First-principles data

compound & functional & remark & minimum adatom–C distance in the ground-state adsorption geometry [angstrom] & zad − z_top(clean) at the lowest-energy site [angstrom] & q_Bader at the most stable adsorption site [e] & magnitude of the adatom's Hirshfeld magnetic moment (spin only) at the lowest-energy site [μ_B] \\
\hline
a single P adatom on graphene & r²SCAN+rVV10 & functionals disagree on its spin & 3.52 & 3.41 & 0.01 & 2.89 \\